Calculated properties

Al3LiPd2(0001) [P-3m1] by r2SCAN meta-GGA → work function φ 3.18 eV